| compound | space group | functional | result |
|---|---|---|---|
| Cu5AsBr12 | #12 | r²SCAN+U+rVV10 | convex hull distance ΔE$_{hull}$ 29 meV per atom; theoretical density 4.98 g/cm3 |
| AcCN$_{2}$F | Cmcm | DFT-r2SCAN | convex hull distance ΔE$_{hull}$ 0.0 meV per atom; E$_{coh}$ per atom 6.25 eV per atom; theoretical density 6.56 g/cm3; heat of formation with spin-orbit effects included -1.932 eV per atom |